Computed values

| compound | system | theory | remark | result |
|---|---|---|---|---|
| α-cristobalite SiO2(101) surface with 4.9 single silanol groups per nm² | surface O atom (bonded to H, and to C of the adsorbate; accepting an H bond from O, donating an H bond to O; 1.0 Å above the adsorbate-free surface's top heavy atom) beside reacted C2H2 (turned into C2H3O (with OH from the slab, on Si)), adsorbed at a surface density of 0.61 × 10¹⁴ per cm² | PBEsol ΔSCF on r²SCAN+rVV10 geometries | its lab check passed, but had no case like this; other products may be lower | E_B(O 1s) (adsorbate-free surface E_vac = 0, calibrated to one experimental line) 538.98 eV; O 1s CLS relative to the substrate component 1.04 eV |
| hydroxylated monoclinic HfO2 (-111) facet with 2.3 terminal OH and 2.3 μ-OH groups per nm² | O atom (in C4H13HfN2O; bonded to H and Hf) of the adsorbed product of the step O-Hf(NMe2)3* + H2O → O-Hf(NMe2)2(OH)* + HNMe2 (earlier: Hf(NMe2)4 binds at O-H and loses NMe2 as HNMe2), adsorbed at a surface density of 0.76 × 10¹⁴ per cm² | r²SCAN ΔSCF on r²SCAN+rVV10 geometries | its lab check passed, but had no case like this; the product may have lower forms | E_B(O 1s) (adsorbate-free surface E_vac = 0, calibrated to one experimental line) 536.71 eV; O 1s CLS relative to the substrate component 1.50 eV; O 1s XPS shift due to initial-state effects, measured from the substrate's own peak 0.13 eV; O 1s XPS shift due to final-state effects, measured from the substrate's own peak 1.37 eV |
| a-InGaZnO4 (6.9 OH/nm²) | surface O atom (bonded to H and Ga, and to Mg of the adsorbate; accepting an H bond from O; 0.8 Å below the adsorbate-free surface's top heavy atom) beside the adsorbed product of the step O-Mg(C5H5)* + H2O → O-Mg(OH)* + CpH (earlier: MgCp2 binds at O-H and loses Cp as CpH), adsorbed at a surface density of 0.86 × 10¹⁴ per cm² | PBEsol ΔSCF on r²SCAN+rVV10 geometries | its lab check passed, but had no case like this; one small patch, and a learned potential made the glass; the surface is metastable, as it has a lower form; the product may have lower forms | E_B(O 1s) (adsorbate-free surface E_vac = 0, calibrated to one experimental line) 537.44 eV; O 1s CLS relative to the substrate component 2.80 eV |
| hydroxylated (0001) surface of α-Al2O3 with a bridging OH density of 15.3 nm⁻² | surface O atom (bonded to H and 2 Al, and to Al of the adsorbate; donating 2 H bonds to O; 0.1 Å above the adsorbate-free surface's top heavy atom) beside the adsorbed product of the step O-AlMe2* + H2O → O-AlMe(OH)* + CH4 (earlier: AlMe3 monomer binds at O-H and loses Me as CH4), adsorbed at a surface density of 0.73 × 10¹⁴ per cm² | HSE06 ΔSCF on r²SCAN+rVV10 geometries | its lab check passed, but had no case like this; the product may have lower forms | E_B(O 1s) (adsorbate-free surface E_vac = 0, calibrated to one experimental line) 536.14 eV; O 1s CLS relative to the substrate component 1.98 eV |